{"compound": "Sn2Zr3Sc", "space_group": "P-4m2", "system": "Si on the Sn site, 1 in every 8 substituted", "method": "LDA", "remark": "doubtful: it includes the strain energy of another functional's geometry", "substitutional energy [eV]": -0.48}
{"compound": "HfZr6C2N5", "space_group": "Imm2", "system": "B substituting for C (next to 2 Hf and 4 Zr), 1 in 4", "method": "SevenNet-l3i5 (machine-learned potential)", "substitutional energy [eV]": 0.69}
{"compound": "Zr3O", "space_group": "R-3c", "system": "Pd on the Zr site, 1 in every 24 substituted", "method": "HSE06", "remark": "doubtful: it includes the strain energy of another functional's geometry", "substitutional energy [eV]": 0.96}
{"compound": "D0c AlPt3", "system": "W on the Pt site (site 1 of 2), 1 in every 24 substituted", "method": "r2SCAN", "substitutional energy [eV]": 1.37}
{"compound": "Pt3Mg2Si", "space_group": "R-3m", "system": "Pb on the Mg site, 1 in every 8 substituted", "method": "PBEsol", "substitutional energy [eV]": 2.00}
{"compound": "AlIn5P6", "space_group": "Pmm2", "system": "Mg on the In site (site 2 of 3), 1 in every 10 substituted", "method": "r2SCAN", "substitutional energy [eV]": 0.33}
{"compound": "AlIn2Sc5N8", "space_group": "C222", "system": "O on the N site (next to 1 Al, 1 In and 4 Sc), 1 in every 16 substituted", "method": "PBEsol", "substitutional energy [eV]": -2.40}
{"compound": "In6TeS3Se2", "space_group": "P3m1", "system": "As on the S site (site 2 of 3), 1 in every 9 substituted", "method": "vdW-DF-cx", "remark": "doubtful: it includes the strain energy of another functional's geometry", "substitutional energy [eV]": 1.57}
{"compound": "A15 PdV3", "space_group": "Pm-3n", "system": "Mn on the Pd site, 1 in every 8 substituted", "method": "PBEsol", "substitutional energy [eV]": -0.46}
{"compound": "AlAu2Zr3", "space_group": "Fd-3m", "system": "Mo on the Zr site, 1 in every 12 substituted", "method": "PBEsol", "substitutional energy [eV]": 1.35}
{"compound": "Ga2Ru3La5", "space_group": "I2_13", "system": "In on the Ga site, 1 in every 8 substituted", "method": "PBEsol", "substitutional energy [eV]": 0.38}
{"compound": "TiTa2Mo", "space_group": "Immm", "system": "W substituting for Ta, 1 in 18", "method": "HSE06", "remark": "doubtful: it includes the strain energy of another functional's geometry", "substitutional energy [eV]": -0.05}
{"compound": "Pt5S8Se2", "space_group": "P-3m1", "system": "Br on the Se site, 1 in every 6 substituted", "method": "PET-OMat-S+D3(BJ) (machine-learned potential)", "remark": "doubtful: it relaxed to a cell whose proportions differ from the given one's by over 8%", "substitutional energy [eV]": 0.30}
{"compound": "Si2GeSn", "space_group": "P1", "system": "Sb substituting for Sn (next to 4 Si), 1 in 8", "method": "r2SCAN", "remark": "doubtful: it includes the strain energy of another functional's geometry", "substitutional energy [eV]": 0.34}
{"compound": "cadmium indium selenide", "space_group": "I4_1/amd", "system": "Zn on the In site, 1 in every 8 substituted", "method": "PET-OMat-S (machine-learned potential)", "substitutional energy [eV]": 0.75}
{"compound": "chalcopyrite zinc silicon arsenide", "space_group": "I-42d", "system": "Sb on the Zn site, 1 in every 16 substituted", "method": "AM05", "remark": "doubtful: it includes the strain energy of another functional's geometry", "substitutional energy [eV]": 2.79}